Simulation summary

Crystal, Symmetry, Theory, Shear modulus [GPa], Young's modulus [GPa]
Gd3In5O12, "P-3m1, no. 164", DFT-r2SCAN, 50, 136
Y10TiB16O3, "P-3m1, no. 164", DFT-r2SCAN, 150, 349
KTiO2, "R-3m, no. 166", DFT-r2SCAN, 64, 161
CoTiO4, "I41md, no. 109", r²SCAN+U, 108, 281
Bi2IrO6, "R-3, no. 148", DFT-r2SCAN, 38, 96
ζ-Ta4C3, "R-3m, no. 166", DFT-r2SCAN, 189, 469
Ba3P2F4, "C2221, no. 20", DFT-r2SCAN, 19, 51
K2CaZr(C2O4)4·8H2O, "I-4, no. 82", DFT-r2SCAN, 10, 28
C15b YMgNi4, -, DFT-r2SCAN, 63, 163
Mn3Ni2Be20Al5, "C2, no. 5", DFT-r2SCAN, 147.5, 322
YNiSi, "P-6m2, no. 187", DFT-r2SCAN, 43, 114
CaMg2I6, P-31m, DFT-r2SCAN, 12, 32
Hf2VMn3, P63/mmc, DFT-r2SCAN, 70, 166
K4CdSbAs, "R3m, no. 160", DFT-r2SCAN, 7, 17
Mo3Fe, Pm-3n, DFT-r2SCAN, 118, 304
CuMgNiO4, "P-1, no. 2", r²SCAN+U, 65, 167
Mg2Ta8VBe36C28, "P4/mmm, no. 123", DFT-r2SCAN, 210, 478
Mn2Co2Si, R-3m, DFT-r2SCAN, 85, 216
Co2Mo2Te2O13, P1, r²SCAN+U+rVV10, 21, 53
GaMo2O6, "P42/mnm, no. 136", DFT-r2SCAN, 124, 320
HfTc2O6, "C2/m, no. 12", DFT-r2SCAN, 114, 293
NiFe3O6, "P21, no. 4", r²SCAN+U, 87, 228
CaCrSi, "P4/nmm, no. 129", DFT-r2SCAN, 26, 69
Co2Rh, "Pnma, no. 62", DFT-r2SCAN, 71, 193